Sc2GeHfO6 [R-3, rhombohedral], under an applied pressure of 3 GPa / PBEsol / volume 12.8 Å³/atom
Fe2Pt3Ni3 [P-4m2, tetragonal], biaxially strained by -1% in the (001) plane / PBE / density of states within about 0.2 eV of the Fermi level 0.781 states/eV per atom / spin polarisation near the Fermi level -56.90 % / largest spin moment on one atom 3.132 μB
In3GaP4 [P-43m], +2.4% biaxial strain in the (111) plane, other dimensions held / PBE (remark: doubtful: the gap is so narrow that the bands may be inverted) / electron effective mass 0.03 m_e
Al2NP [P3m1, trigonal] / PBEsol / volume 14.9 Å³/atom
TaW3S8 [P-6m2, hexagonal] / optB88-vdW / density of states within about 0.4 eV of the Fermi level 0.176 states/eV per atom
Sn3GeSe4 [Pm, monoclinic], biaxially strained by +1% in the (001) plane / GW (G₀W₀@PBE) / calculated smallest direct gap 1.280 eV
CaNi2B2O6 [I-42m] / r2SCAN / magnetic moment 0.00 μB/atom
ZnCo2Ge [Fm-3m, cubic] / PBEsol / volume 11.4 Å³/atom